Calculated properties

An Al atom (bonded to 3 N at 1.88 to 1.89 Å; 1.9 Å from the defect's centre; 1.0 Å into the Al0.25Ga0.75N from the interface at the N face (000-1) of GaN) at an N vacancy (charge 0; spin moment 1 μB; 0.9 Å into the GaN from the interface at the N face (000-1) of GaN) in a stack of fully strained Al0.25Ga0.75N on (0001) GaN was studied in PBEsol ΔSCF on HSE06 geometries (remark: atoms' shifts narrowly missed their lab check; one small model of the interface; the alloy is an ordered stand-in; the mean of any spin-split line; includes a move of the unpaired electrons, which photoemission may not show; the frozen core made Al's shifts 12% off in test molecules), where its core-level Al 2p binding-energy shift (relative to the same atom without the defect) equals 0.09 eV.
Within PBE0-D4//rev-vdW-DF2, solid Sn(C7H15N2O)2 (C7H15N2O has SMILES CN(C)C([O-])=NC(C)(C)C) (molecular crystal in the P-1 structure, primitive cell of 2 formula units) (remark: the same calculation in rev-vdW-DF2 missed its lab check on differences between like compounds; melting and decomposition are ignored; this method overstates metal-organics' vapor pressures, on average over tenfold) is found to have a log10 of the vapor pressure in Pa (25 °C) of -0.1, a log10 of the vapor pressure in Pa (75 °C) of 2.5, a log10 of the vapor pressure in Pa (125 °C) of 4.4, a log10 of the vapor pressure in Pa (175 °C) of 5.9 and a sublimation temperature at a vapor pressure of 1 Torr of 340 K.
Within ωB97X-D3(BJ), gaseous ZnCl(OtBu) (name: (tert-butoxo)chlorozinc) is found to have a Zn-Cl distance of 2.087 Å, a Zn-O distance of 1.770 Å and a Cl-Zn-O angle of 177 degrees.
MoO2Cl2 adsorbed on a full inhibitor layer of aniline (bound by aniline + OH* → C6H6N* + H2O; 4.5 per nm²), less one molecule per cell, on amorphous Al2O3 surface bearing 7.2 OH groups per nm² (surface cell area 1.11 nm²) was studied in HSE06-D3(BJ)//r²SCAN+rVV10 (remark: not checked against measurements; one patch of a glass that a learned potential made; the slab has a lower form), where its molecular adsorption energy (negative if bound) equals -0.57 eV.
Within transition-state theory on ωB97M-V//r²SCAN+rVV10, the reaction [C4H9O3P]H* + MoO2Cl2 → [C4H9O3P]MoO2Cl* + HCl at a full inhibitor layer of butylphosphonic acid (bound by BuPO3H2 + OH* → PC4H10O3* + H2O; 3.4 per nm²) on amorphous SiO2 surface bearing 4.1 OH groups per nm² (A = 1.45 nm², P = 10 Pa) (remark: not checked against measurements; one patch of a glass that a learned potential made; the slab has a lower form; with estimated vibrations) is found to have a Arrhenius activation energy of the reaction from the adsorbed state (400 °C) of 0.47 eV, a log10 of the rate constant of the reaction from the adsorbed state in s⁻¹ (400 °C) of 9.7 and a log10 of the reaction probability per collision (400 °C) of -1.2.
A nickel dopant on a titanium site (NiTi) in C54-TiSi2 was studied in RPBE (remark: not checked against measurements), where its relaxation volume equals -4.7 Å³, its slope of the formation energy with tensile biaxial strain in the (001) plane equals 73 meV/% and its slope of the formation energy with tensile strain under uniaxial stress along [100] equals 54 meV/%.
The band of the antisymmetric Si-C stretch of CH3 bonded to Si (mixed with the rock of CH3 bonded to Si; one mode per cell) at the reacting site after the step Si-H* + SiMe3(NMe2) → Si-SiMe3* + HNMe2 on H/Si(110) at 1 ML coverage (one H atop each surface Si) (1.3 nm² surface cell) was studied in PBEsol (remark: the product may have lower forms), where its harmonic wavenumber equals 667 cm-1.
A copper dopant on an indium site (CuIn) in bixbyite In2O3 (space group Ia-3) (ground-state structure at each charge state q) was studied in HSEsol (remark: the spin is unsure; not checked against measurements), where its relaxation volume (charge +1, Fermi level at the valence band top) equals -6.8 Å³ and its relaxation volume (charge +1, Fermi level at the conduction band bottom) equals -1.3 Å³.
the gas-phase dissociative electron attachment e⁻ + AlEtCl → AlEt + Cl⁻ was studied in B2GP-PLYP-D3(BJ)//ωB97X-D3(BJ) (remark: not checked against measurements), where its thermochemical threshold energy at 0 K equals 0.16 eV.
Within rev-vdW-DF2 with HSE06 band edges, a germanium dopant on a silicon site (GeSi) in B20 RuSi (μi = μi(pure element) for every species) (remark: an unsure finite-size correction; not checked against measurements) is found to have a formation energy with Fermi level in mid gap of 0.84 eV and a most stable charge with Fermi level in mid gap of 0.00 e.
A random atom in InGaZnO4 (amorphous, quench rate = 270 K/ps) (non-defective) was studied in LAK ΔSCF on r²SCAN geometries (remark: not checked against measurements; a learned potential made the glass), where its scatter (1σ) of the core-level Zn 2p binding-energy shift (over 16 sites) equals 0.29 eV.
Within r²SCAN + T-matrix, Zr on C's site in 3C-SiC (space group F-43m) (neutral, Zr relaxed off the site, like an interstitial beside a vacancy) (remark: not checked against measurements) is found to have a resonant phonon-scattering frequency of 2.9 THz.
an isolated neutral Na–W atom pair (most stable electronic state found, E = 0 for the dissociated atoms) was studied in scalar-relativistic PBE0 (remark: not checked against measurements), where its interaction energy (0.6 Å apart) equals 644.3 eV, its interaction energy (0.7 Å apart) equals 368.7 eV and its interaction energy (0.8 Å apart) equals 224.6 eV.
Within LAK, 211 MAX phase Nb2AlC (r2SCAN-relaxed structure) is found to have a ballistic conductance per area (across the (0001) plane) of 0.251 ×10¹⁵ S/m², a ballistic conductance per area (across the (10-10) plane) of 0.656 ×10¹⁵ S/m², a ballistic conductance per area (across the (11-20) plane) of 0.667 ×10¹⁵ S/m² and a ballistic conductance per area (across the (10-11) plane) of 0.648 ×10¹⁵ S/m².
Within LAK + Landauer transport, Cu substituting for Ni at the Σ3 (111)[1-10] symmetric tilt grain boundary in CsCl-type NiAl (7.04 solute atoms per nm²) (remark: the same calculation in r2SCAN missed its lab check on pure metals' clean boundaries; may not be converged) is found to have a specific resistance added to the clean boundary's of 0.082 fΩ m², a specific resistance of 0.800 fΩ m², a mean electron reflection probability of 46.3 % and a Landauer conductance per area of 0.5790 ×10¹⁵ S/m².
A hafnium–oxygen divacancy (VHf–VO) in m-HfO2 (charge -1, spin 1/2, on the O site with 3 Hf at a mean 2.08 Å, about C1 symmetry, nucleus: Hf with 7 O at 2.01 to 2.26 Å, 2.12 Å from the atom with the most spin) was studied in DD-PBE0 on HSE06 geometries (remark: this charge is never the stable one), where its net spin on the atom (in its Voronoi cell) equals -0.009 electrons.
Within optB88-vdW//rev-vdW-DF2, the reaction SiH3Cl* → SiH2Cl* + H* on Si-terminated tetragonal MoSi2(112) precovered with 12.1 O per nm² (1.24 nm² cell) (remark: the same calculation in rev-vdW-DF2 missed its lab check on clean surfaces' barriers; the layer has a lower arrangement that the search missed; the surface itself rearranges; may include a further rebuilding of the surface; it binds differently on the clean surface) is found to have an energy of the transition state less that on the clean surface, both relative to the gas of 0.73 eV.
Within LAK on r²SCAN geometries, the metal with the most spin at an O vacancy (charge +1) in amorphous In-Ga-Zn oxide (In:Ga:Zn = 1:3:6) (remark: not checked against measurements; a learned potential made the glass; the isotropic part lacks core polarization; such forms are almost never the stable ones; some sites may ionize in a larger cell) is found to have an isotropic ⁶⁹Ga hyperfine coupling (highest of 24 sites where that is Ga) of 3420 MHz and a scatter (1σ) of the isotropic ⁶⁹Ga hyperfine coupling (over 24 sites where that is Ga) of 846 MHz.
An ordered monolayer of the carboxylic acid C3H6O2 (R-COOH → RCOO* + H*, R = ethyl, H* on a surface anion) on clean (-111) surface of monoclinic ZrO2 (molecular coverage 2.25 nm⁻², 1 per periodic cell) was studied in rev-vdW-DF2 (remark: this kind of calculation missed its lab check; such changes were mostly too negative), where its change in work function on coating (the step in the vacuum level, with no band bending) equals -1.47 eV.
loss of neutral PF3 from Co(CO)(NO)(PF3)⁻ to form Co(CO)(NO)⁻ in the gas phase was studied in ωB97M-V//ωB97X-D3(BJ) (remark: not checked against measurements; spin-contaminated), where its dissociation energy at 0 K equals 1.42 eV.
AlH2F* → AlH2* + F* on Al/Ir-terminated IrAl(110) was studied in r²SCAN+rVV10//rev-vdW-DF2 (remark: the same calculation in rev-vdW-DF2 missed its lab check; the saddle has no imaginary mode on a rigid slab), where its energy of the transition state relative to the gas-phase reactant equals -2.49 eV.
Within B2GP-PLYP-D3(BJ)//ωB97X-D3(BJ), the gas-phase dissociative electron attachment e⁻ + AuMe(N2) → Au(N2) + CH3⁻ (remark: not checked against measurements; a ligand is only loosely held, with no true bond) is found to have a thermochemical threshold energy at 0 K of 3.27 eV.
Lu-doped polar orthorhombic Hf0.5Zr0.5O2 (Pca2₁) with Lu on 18.8% of cation sites and charge-compensating vacancies on 4.69% of O sites (unstressed, one Hf13Zr13Lu6O61 special quasi-random structure, single-domain, long axis labelled 1, positive 3 along the polarization relative to the fluorite parent phase) was studied in HSE06 (remark: not checked against measurements; the polar phase is strongly distorted), where its elastic constant C44 equals 72 GPa, its elastic constant C55 equals 61 GPa and its elastic constant C66 equals 85 GPa.
the reaction Zn(iPr-amd)(C2H5)* → Zn(C2H5)* + iPr-amd* on Cu(111) (iPr-amd: N,N'-diisopropylacetamidinate) was studied in optB88-vdW//rev-vdW-DF2 (remark: this method puts whole depositions too far uphill), where its reaction energy (each species adsorbed separately) equals -0.17 eV.
Titanium-on-silicon-site plus silicon monovacancy pair in TiSi (space group Pnma) was studied in PBEsol + transition-state theory with r²SCAN vibrations (remark: the same calculation in r2SCAN missed its lab check on diffusion in compounds; a lower path may exist), where its log10 of the defect's own diffusion coefficient in cm²/s at 300 °C (along a) equals -27.0.
Within r²SCAN, the molybdenum interstitial (Mo_i) in GaN is found to have a Bader charge of the Mo atom (defect charge +4) of 1.64 e, a Bader charge of the Mo atom (defect charge +3) of 1.46 e, a Bader charge of the Mo atom (defect charge +2) of 1.14 e and a Bader charge of the Mo atom (defect charge +1) of 0.77 e.
gaseous MoCpMe (name: (cyclopentadienyl)(methyl)molybdenum) was studied in ωB97M-V//ωB97X-D3(BJ) (remark: not checked against measurements), where its vertical ionization energy equals 6.39 eV, its adiabatic ionization energy equals 6.16 eV, its vertical electron affinity equals 0.45 eV, its adiabatic electron affinity equals 0.52 eV and its anion vertical detachment energy equals 0.76 eV.
Within B3LYP-D4/C-PCM, the first transition state in the aqueous cleavage of the Si-N bond of Si(OSiH3)2(NH2)-NHSiH3 (a cluster model of silicon oxynitride) by water (3 further explicit waters, in pure water, associative path; at this point: Si-O forms and 3 H transfers) is found to have a Si-N distance (bond to the leaving group) of 1.739 Å, a magnitude of the imaginary frequency of 677 cm-1, a Si-O distance (forming bond) of 1.842 Å and an angle between the forming bond and the bond to the leaving group of 91 degrees.
Within transition-state theory on r²SCAN+rVV10, MoO2Cl2 adsorbed on a full inhibitor layer of 2,2,6,6-tetramethyl-3,5-heptanedione (enol) (bound by Hthd → C11H19O2* + ½ H2; 1.3 per nm²), less one molecule per cell, on clean Mo(110) (A = 1.54 nm², P = 10 Pa) (remark: not checked against measurements; with estimated vibrations) is found to have a log10 of the equilibrium fractional coverage by the intact molecule, ignoring reactions (400 °C) of 0.0.
near-interfacial V_O in an amorphous HfO2/InGa3Zn2O8 bilayer, both layers amorphous (layer: amorphous InGa3Zn2O8, distance from interface 1: 5.0 Å, bonded atoms: 2 Ga + 1 Zn) was studied in HSE06 (remark: one site in one model; a metastable level; the glass itself may hold the carrier; this method missed its lab check), where its vertical level above valence band of amorphous InGa3Zn2O8 (charge +1 to 0) equals 3.46 eV, its relaxation energy after the vertical transition (charge +1 to 0) equals 0.94 eV, its vertical level above valence band of amorphous InGa3Zn2O8 (charge 0 to +1) equals 1.10 eV, its relaxation energy after the vertical transition (charge 0 to +1) equals 1.42 eV and its mass-weighted displacement ΔQ between the charge states (+1/0) equals 6.7 amu^½ Å.
Within r²SCAN+rVV10, wz-AlN:Ca,Ti with 16.7% Ca and 16.7% Ti as percentages of all cation sites ((0001) film, +1% biaxial strain, one Al32Ca8Ti8N48 SQS) (remark: this method missed its lab check) is found to have an optical permittivity perpendicular to c of 5.19 and an optical permittivity along c of 5.38.
N bound to the Al vacancy in AuAl2 (space group Fm-3m) (4-fold Al-coordinated N, one Au transferred from the Au to the Al sublattice, relative to the defect-free host, N supplied by NH3 with H2 as by-product, Al at its elemental chemical potential) was studied in r²SCAN+rVV10 on rescaled r²SCAN geometries (remark: not checked against measurements), where its solution energy (without zero-point energy) equals 2.85 eV and its solution energy (with zero-point energy from r2SCAN) equals 2.41 eV.